At the DFT (r2SCAN) level, Ca₂N (R3̄m) shows a density of states within about 0.2 eV of the Fermi energy of 0.274 states/eV per atom and a Fermi velocity averaged over the Fermi surface of 5.070 10⁵ m/s.
According to DFT-PBE, the Al₃Cu₂(101̄1) surface (R3̄m) (d_slab = 4.9 Å) (remark: doubtful) has a density of states within about 0.2 eV of the Fermi energy of 0.286 states/eV per atom.
According to DFT-PBEsol, delta′-NbN (P63/mmc) has a density of states within about 0.2 eV of the Fermi energy of 0.210 states/eV per atom and a Fermi velocity averaged over the Fermi surface of 4.545 10⁵ m/s.
At the DFT-PBE level, the W₃Nb(0 1 0) surface (Cmmm) (d_slab = 4.5 Å) (remark: doubtful) shows a density of states within about 0.2 eV of the Fermi energy of 1.070 states/eV per atom.
At the rev-vdW-DF2 level, the TiRuHfN₃(0 1 0) surface (Imm2) (d_slab = 6.2 Å) shows a density of states within about 0.2 eV of the Fermi energy of 0.156 states/eV per atom.
According to rev-vdW-DF2, a two-dimensional crystal of Ni₂P₂As₃F₃ (Cm) (2 layers thick) (remark: doubtful) has a density of states within about 0.2 eV of the Fermi energy of 0.232 states/eV per atom.
According to DFT (LDA), AlCuNi (Imm2) has a density of states within about 0.2 eV of the Fermi energy of 0.480 states/eV per atom and a Fermi velocity averaged over the Fermi surface of 6.196 10⁵ m/s.
According to PBE+D3(BJ), a sheet of In2GaSe4 (P3m1) (1 layer) has a density of states within about 0.2 eV of the Fermi energy of 0.439 states/eV per atom.
At the optB86b-vdW level, the PtCoGeSi(1 0 0) surface (P2₁) (d_slab = 4.8 Å) shows a density of states within about 0.2 eV of the Fermi energy of 0.871 states/eV per atom.
According to r²SCAN+SOC, the NbZr₂C₂N(101̄0) surface (P3̄m1) (d_slab = 11.2 Å) has a density of states within about 0.2 eV of the Fermi energy of 0.347 states/eV per atom.
According to DFT-PBEsol, Cu2HgZn (Pmmm) has a density of states within about 0.2 eV of the Fermi energy of 0.244 states/eV per atom and a Fermi velocity averaged over the Fermi surface of 11.78 10⁵ m/s.
At the DFT-PBEsol level, the Al₂Ni(112̄0) surface (P3̄m1) (d_slab = 7.0 Å) shows a density of states within about 0.2 eV of the Fermi energy of 0.573 states/eV per atom.
According to DFT-PBE, the Al₄CuPt(1 1 0) surface (Cmme) (d_slab = 4.5 Å) has a density of states within about 0.2 eV of the Fermi energy of 0.375 states/eV per atom.
According to DFT-PBEsol, the orthorhombic NiGe(1 0 0) surface (Pnma) (d_slab = 10.6 Å) has a density of states within about 0.2 eV of the Fermi energy of 0.452 states/eV per atom.
According to DFT (LDA), the BiInAuNi₂(112̄0) surface (P3m1) (d_slab = 6.5 Å) has a density of states within about 0.2 eV of the Fermi energy of 0.593 states/eV per atom.
At the LDA+SOC level, 1T-TaS₂ shows a density of states within about 0.2 eV of the Fermi energy of 0.482 states/eV per atom and a Fermi velocity averaged over the Fermi surface of 5.453 10⁵ m/s.